compound, symmetry, system, functional, remark, result
MgTiRh4Zn2, No. 123, -, PET-OMAD-S (machine-learned potential), -, G_Hill 77.98 GPa; aggregate Young's modulus Y (VRH) 203.5 GPa; elastic modulus C11 297.2 GPa; elastic modulus C12 95.63 GPa; elastic modulus C13 136.2 GPa; elastic modulus C33 234.3 GPa
Rb5AgO2Se, No. 123, -, r²SCAN, -, cell volume per atom 32.6 Å³/atom
CdHfF6, R-3, -, r²SCAN, -, me* 0.63 m0
HfRhIn5, No. 123, -, r²SCAN, without LO-TO splitting, highest phonon wavenumber at q = 0 (without LO–TO splitting) 197 cm⁻¹
CsKLaBiS4, No. 10, -, PET-OMat-S+D3(BJ) (machine-learned potential), -, E_f -1.45 eV atom⁻¹
TiWNiAl5, No. 3, [010] axis strained uniaxially by -1.5%, EAM (force field), doubtful: it relaxed to a cell whose proportions differ from the given one's by over 8%, strain energy per atom 1.236 meV atom⁻¹; uniaxial stress (tension positive) -1.689 GPa
CrPt7, No. 139, [001] axis strained uniaxially by -3%, PBEsol+DMFT, -, computed bandgap energy 0.00 eV
Al5N2P2Sb, No. 160, -, SevenNet-0 (machine-learned potential), -, G_Hill 24.55 GPa; aggregate Young's modulus Y (VRH) 66.58 GPa; elastic modulus C11 98.20 GPa; elastic modulus C12 52.94 GPa; elastic modulus C13 64.84 GPa; elastic modulus C33 154.7 GPa
Ga2Bi2S5, P-3m1, -, HSE06, doubtful, computed direct band gap 0.474 eV
BaV3O8, No. 12, in the unit cell of CaV3O8, HSE06, -, net magnetization 0.08 μB per atom
CaAgSe2, No. 123, -, BLYP, doubtful: it includes the strain energy of another functional's geometry, E_f -1.03 eV atom⁻¹
CoAsO4, No. 10, -, GW (G₀W₀@HSE06), -, computed direct band gap 4.652 eV